When YNi deposited on aluminum nitride (000-1) is calculated with r²SCAN with HSE06 band edges (remark: this method failed its lab check), the electron barrier is 2.27 eV and the hole barrier is 3.33 eV.
We ran r²SCAN+rVV10 with HSE06 band edges on rhombohedral copper aluminum oxide (01-12) with an orthorhombic barium zinc fluoride (010) overlayer and found that its valence offset (film less substrate) is -4.46 eV and its conduction offset (film less substrate) is -0.79 eV.
When trigonal titanium diselenide (0001) on cubic zinc sulfide (110) is calculated with r²SCAN+rVV10, the shortest distance across is 3.45 Å and the interface dipole is 0.03 eV.
When a tin(100) coating on yttrium tantalate (−111) (M′-fergusonite type) is calculated with r²SCAN+rVV10 with HSE06 band edges, the electron barrier is 1.48 eV.
We ran r²SCAN+rVV10 on Fm-3m CaS(100) on Pm-3m UO3(100) and found that its work of separation is 0.82 J/m², its shortest distance across is 2.39 Å and its interface dipole is -1.32 eV.
When Mn3Mg on a-SiO2 is calculated with DFT (r2SCAN) (remark: a learned potential made the glass), the effective work function is 3.469 eV, the work function of the parted electrode is 3.300 eV and the unrelaxed work of separation is 1.158 J/m².
We ran r²SCAN+rVV10 on trigonal lanthanum oxysulfide (01-11) on trigonal lanthanum oxyselenide (01-11) and found that its work of separation is 1.52 J/m², its shortest distance across is 2.42 Å and its interface dipole is -0.21 eV.
We ran r²SCAN+rVV10 with HSE06 band edges on F-43m InP(110) on R3m CsGeI3(11-20) and found that its valence offset (film less substrate) is -1.77 eV and its conduction offset (film less substrate) is -1.46 eV.
We ran HSE06 + SOC on the GaAs1−xPx (x = 0.375)/GaAs1−xPx (x = 0.25) heterojunction, strained to GaAs (001) and found that its electron barrier from the first layer into the second is -0.061 eV, its hole barrier from the first layer into the second is -0.038 eV, its calculated first layer's gap is 1.605 eV and its calculated second layer's gap is 1.506 eV.
When a tantalum(110) coating on calcium zirconate (001) (orthorhombic perovskite type) is calculated with r²SCAN+rVV10, the spacing is 1.99 Å.
We ran r²SCAN+rVV10 on R-3m MgAl2Se4(0001) on I-42d AgGaS2(101) and found that its work of separation is 0.23 J/m², its shortest distance across is 2.89 Å and its interface dipole is -0.56 eV.
When the Si0.84375Ge0.125Sn0.03125/silicon heterojunction, strained to Si (001) is calculated with HSE06 + SOC, the electron barrier from the first layer into the second is -0.024 eV, the hole barrier from the first layer into the second is 0.253 eV, the calculated first layer's gap is 0.894 eV and the calculated second layer's gap is 1.123 eV.
We ran r²SCAN+rVV10 on face-centered cubic aluminum(111) on orthorhombic silver selenate (001) (remark: this method failed a lab check: work of separation) and found that its work of separation is 4.11 J/m².
We ran r²SCAN+rVV10 on P63/mmc Ti(0001) on Pmn21 Ag3PSe4(010) (remark: this method failed a lab check: work of separation) and found that its work of separation is 3.42 J/m².
We ran DFT (r2SCAN) on TaPd2 deposited on SiGe(001) and found that its interface energy is 0.12 J/m².
We ran DFT (r2SCAN) on Ga3Nb on amorphous SiO2 (remark: a learned potential made the glass) and found that its effective work function is 4.294 eV, its work function of the parted electrode is 4.380 eV and its unrelaxed work of separation is 0.060 J/m².